Simulation summary

crystal, space group, case, method, "calculated band gap with spin-orbit coupling, negative for an overlap [eV]"
rhombohedral Ge2Li4Th, "R-3m, No. 166", "temperature: 300, doping: 20", r2SCAN meta-GGA, -0.40
orthorhombic As3PSi2Zn2, "Fmm2, No. 42", "temperature: 300, doping: 18", r2SCAN's bands with HSE06's correction to the gap (with spin-orbit coupling), 0.90
SnS2, I-42d, "temperature: 600, doping: 20", r2SCAN's bands with HSE06's correction to the gap (with spin-orbit coupling), 2.78